Computed values

LiH3As2O7 in C2/m; r²SCAN; D_calc: 3.38 g cm⁻³; decomposition energy ΔEd (compound minus competing phases): -13 meV atom⁻¹; atomization energy per atom: 4.00 eV/atom